Simulation summary

## InP in F-43m, ordered substitutional alloy with N occupying 1/8 of the P sites, neutral In8P7N cell of symmetry F-43m, in shear on (111) along [11-2], other stresses relaxed
HSE06 on r²SCAN geometries results
remark: on a coarse k-mesh that may miss the band edges
band gap (from the highest filled to the lowest empty level, so zero if the guest adds carriers, at r2SCAN's highest stress): 0.33 eV

## conversion of adsorbed C2H2 to 2 CH adsorbates on the (210) surface of HfSi (Si-terminated, axis order b < c < a)
optB88-vdW//rev-vdW-DF2 results
remark: not checked against measurements
reaction energy (each species adsorbed separately): -0.06 eV

## α-SiO2 (cristobalite) (101) with 4.9 surface Si-CH3 moieties per nm², etch step (*O)3Si(CH3) + HF(g) → (*O)2SiF(CH3) + *OH (HF breaking the Si-O back bond), 1.63 nm² cell
r²SCAN+rVV10 results
remark: this method missed its lab check on barriers; a higher saddle may lie on the way; the saddle covers only a later part of the step
activation barrier (from the adsorbed state): 1.31 eV
transition-state energy (relative to the separated reactants): 0.83 eV

## oxygen vacancy with added NH near the interface of monoclinic HfO2(001) on amorphous SiO2, 0.7 Å into the monoclinic HfO2 from interface 1
HSE results
remark: one site in one model; the passivant doesn't stay bonded at the defect; this method missed its lab check
transition level above valence band of monoclinic HfO2 (+3/+2): 1.58 eV
transition level above valence band of monoclinic HfO2 (0/-2): 4.86 eV

## Br-covered Rh(100) at a coverage of 10.5 Br atoms/nm², starting from the clean surface, reaction Br(g) → Br(surface), 1.15 nm² cell
rev-vdW-DF2//r²SCAN+rVV10 results
remark: r2SCAN+rVV10 missed its lab check; a rebuilt layer, which a real surface needn't reach; r2SCAN+rVV10's magnetism here may be an artefact
mean reaction energy (from zero up to this coverage): -2.80 eV

## pair of neutral Hf and Hg atoms in vacuum, lowest electronic state found, relative to the separate atoms
scalar-relativistic PBE0 results
remark: not checked against measurements; lacks spin-orbit coupling, which matters here
interaction energy (1.8 Å apart): 11.56 eV
interaction energy (2 Å apart): 5.084 eV
interaction energy (2.2 Å apart): 2.014 eV
interaction energy (2.4 Å apart): 0.602 eV
interaction energy (2.6 Å apart): 0.001 eV
interaction energy (2.8 Å apart): -0.213 eV

## Pd-atom interstitial in amorphous SiCN:H film material with hydrogen concentration of 39 at.%, charge 0, mean over cells
r²SCAN results
remark: not checked against measurements; the glass is a bond-switching model
barrier to migrate 10 Å from its lowest site: 1.61 eV

## gaseous Co(C2Me2)(CO)2(NO), name: (2-butyne)dicarbonyl(nitrosyl)cobalt
G0W0@ωB97X-D3(BJ)//ωB97X-D3(BJ) results
remark: not checked against measurements; spin-contaminated
binding energy of occupied level 1 (counted from the highest, with levels of like energy grouped): 7.6 eV
binding energy of occupied level 2 (counted from the highest, with levels of like energy grouped): 7.6 eV
binding energy of occupied level 3 (counted from the highest, with levels of like energy grouped): 7.9 eV
binding energy of occupied level 4 (counted from the highest, with levels of like energy grouped): 8.3 eV
binding energy of occupied level 5 (counted from the highest, with levels of like energy grouped): 8.4 eV
binding energy of occupied level 6 (counted from the highest, with levels of like energy grouped): 8.6 eV

## an O vacancy near the interface of amorphous SiO2 on β-Ga2O3(-201), 5.7 Å into the amorphous SiO2 from interface 1, at a site bonded to 2 Si
HSE results
remark: one site in one model; a metastable level; this method missed its lab check; includes rebonding
vertical level above valence band of β-Ga2O3 (charge +1 to 0): 3.22 eV
relaxation energy after the vertical transition (charge +1 to 0): 2.36 eV
mass-weighted displacement ΔQ between the charge states (+1/0): 3.7 amu^½ Å

## amorphous In-Ga-Zn oxide (In:Ga:Zn = 5:1:3), O atom (of a hydroxyl; neighbours Zn at 2.04 Å (which has 4 O), Zn at 2.04 Å (4 O), In at 2.26 Å (6 O); H at 0.978 Å; 0.98 Å from the defect) at interstitial H (charge -1; as a hydroxyl; nearest metals Zn at 2.6 Å, In at 2.6 Å, Ga at 2.6 Å, Zn at 2.6 Å and Ga at 2.7 Å)
LAK ΔSCF on r²SCAN geometries results
remark: a learned potential made the glass; it may ionize in a larger cell; metals trap two of the electrons, and in HSE06 such forms are almost never as stable as charge +1; includes a lasting rearrangement of the glass; without the cell's charged background, about 0.2 eV higher per unit of positive charge
core-level O 1s binding-energy shift (relative to its element's mean in the defect-free film): 1.17 eV

## isolated Ir adatom on Pd(100)
GGA-PBEsol results
energy change on exchange with a surface atom: -1.048 eV

## perovskite-phase KTaO3, (110) film at 0% biaxial strain, space group Pm-3m
r²SCAN+rVV10 results
remark: not checked against measurements
effective coordination number of Ta: 6
largest displacement of Ta from its ideal site: 0.00 Å
largest displacement of O from its ideal site: 0.00 Å

## Ge(100)-(2×1) with singly Cl-capped dimer atoms and 12.5 O/nm² adsorbed, 1.28 nm² cell
HSE06//r²SCAN+rVV10 results
remark: a rebuilt layer, which a real surface needn't reach; r2SCAN+rVV10 missed its lab check on level shifts
highest occupied level of the slab's upper half (relative to vacuum): -6.41 eV
lowest unoccupied level of the slab's upper half (relative to vacuum): -4.62 eV

## amorphous In-Zn oxide (In:Zn = 2:1), O atom (neighbours Zn at 1.92 Å (which has 4 O), In at 2.05 Å (5 O), In at 2.12 Å (5 O); 2.5 Å from the defect) at an O vacancy (charge +2; the missing O was bonded to 3 In and 1 Zn; nearest metals In at 2.3 Å, In at 2.5 Å, In at 2.6 Å, In at 2.8 Å and Zn at 2.9 Å), 1 eV broadening, energy scale calibrated to ZnO's measured peak
r²SCAN with a full core hole results
remark: such values missed their lab check; a learned potential made the glass; includes a lasting rearrangement of the glass
onset of the O K-edge absorption (where the cross-section reaches 0.25 Mb): 531.12 eV
centroid of the O K-edge absorption (over 528 to 548 eV): 538.45 eV
peak energy of the O K-edge absorption (1st of 5 peaks): 532.9 eV
peak energy of the O K-edge absorption (2nd of 5 peaks): 537.2 eV
peak energy of the O K-edge absorption (3rd of 5 peaks): 539.8 eV
peak energy of the O K-edge absorption (4th of 5 peaks): 542.1 eV

## a single Pt adatom on W(110) under 3% of biaxial compression
GGA-PBEsol results
remark: the same calculation in r2SCAN+rVV10 missed its lab check on metal adatoms
adsorption energy from the free atom (negative if bound): -7.046 eV

## β-Si3N4(0001) with surface densities of 6.0 nm⁻² for NH2 and 6.0 nm⁻² for NH, band of the rock of NH2 bonded to Hf (one mode per cell) at the reacting site after the step N-Hf(NH2)(NEtMe)2* + NH3 → N-Hf(NH2)2(NEtMe)* + HNEtMe (earlier: Hf(NEtMe)4 binds at N-H and loses NEtMe as HNEtMe, then NH3 replaces the grafted group's NEtMe with NH2, releasing HNEtMe), 1.5 nm² cell
r²SCAN+rVV10 results
remark: the product may have lower forms; less sure, as it couples to atoms that were held
share of the named motion in the band: 54 %

## protonolysis reaction Ta(CH3O)I4(g) + CH3OH(g) → Ta(CH3O)2I3(g) + HI(g)
ωB97M-V//ωB97X-D3(BJ) results
remark: this method missed its lab check on transition metals' reaction enthalpies
reaction enthalpy at 298 K: -57.3 kJ/mol
Gibbs energy of reaction at 100 °C and 1 bar: -48.1 kJ/mol
Gibbs energy of reaction at 200 °C and 1 bar: -45.7 kJ/mol
Gibbs energy of reaction at 300 °C and 1 bar: -43.4 kJ/mol
Gibbs energy of reaction at 400 °C and 1 bar: -41.3 kJ/mol

## amorphous oxide of In and Zn in the atomic ratio 1:5, Zn atom (neighbours O at 1.89, 1.95, 1.96 and 2.06 Å; nearest metal Zn at 2.74 Å), defect-free, quenched sample 3
HSE06 ΔSCF on r²SCAN geometries results
remark: not checked against measurements; a learned potential made the glass
core-level Zn 2p binding-energy shift (relative to its element's mean in the defect-free film): -0.14 eV

## pristine NiSi(010) in the Pnma setting with b as the smallest lattice parameter, C atom (bonded to N and 3 C) of intact adsorbed Ta(NtBu)(NEt2)3, coverage 0.44 per nm²
r²SCAN ΔSCF on r²SCAN+rVV10 geometries results
remark: not checked against measurements; the thin slab distorts; the surface is metastable, as it has a lower form; the hole is probably overscreened in this small cell; a charge-transfer final state, so the main line may lie higher
core-level C 1s binding-energy shift (relative to C bonded to N and 3 C in gaseous Ta(NtBu)(NEt2)3, after adding the adsorbate-free surface's work function): 0.51 eV
final-state (screening) part of the C 1s shift (relative to C bonded to N and 3 C in gaseous Ta(NtBu)(NEt2)3, after adding the adsorbate-free surface's work function): -1.13 eV

## gaseous PMe2(NHtBu), name: (tert-butylamino)dimethylphosphine
binary-encounter-Bethe (BEB) theory on G0W0 levels//ωB97X-D3(BJ) results
remark: not checked against measurements
electron energy at the peak of the ionization cross section: 70 eV

## antiparallel bilayer of GaSe-type GaTe with its upper layer shifted 5/6 of the cell's long diagonal from AbbA AccA stacking, sites lettered from the bottom, anions in capitals, AbbA BaaB is at 1/3
r²SCAN+rVV10 results
remark: not checked against measurements
energy relative to AbbA BaaB stacking: 52.85 meV per unit cell
interlayer spacing between the facing atomic planes: 4.011 Å

## acetic acid adsorbed on bare GaP(110), coverage 0.80 per nm², intact
ωB97M-V//r²SCAN+rVV10 results
remark: the same calculation in r2SCAN+rVV10 missed its lab check
adsorption energy (negative if bound): -1.19 eV

## C migration toward the Si-terminated (111) face of NiSi2 from below, 2.0 C atoms/nm², from its most stable site 2.58 to 5.16 Å deep to that up to 2.58 Å deep
r²SCAN+rVV10 on rescaled rev-vdW-DF2 geometries results
remark: not checked against measurements; a whole plane shifted sideways, so it may depend on the slab's size; not the effective barrier, as the route passes a lower minimum that would trap the atom
energy of the saddle point relative to the starting site (without zero-point energy): 0.46 eV

## Be-substituted InAlP2 (P-4m2, 3.12% of In atoms replaced, dopant density 3.4×10²⁰ cm⁻³), ordered alloy, periodic array of neutral dopants, at the undoped r2SCAN lattice, no spin-orbit coupling
r²SCAN results
remark: the same calculation in HSE06 missed its lab check
optical effective mass along c (undoped host with as many holes in rigid bands): 0.715 m_e
optical effective mass perpendicular to c (undoped host with as many holes in rigid bands): 0.541 m_e